Computed values

Formula, Space group, System, Method, Remark, Density of electronic states g(E) within roughly 0.2 eV on either side of the Fermi level [states/eV per atom]
(100)-oriented tetragonal In₄SbTe₃ surface, I4/mmm, 15.3 Å film, SOGGA, doubtful, 0.413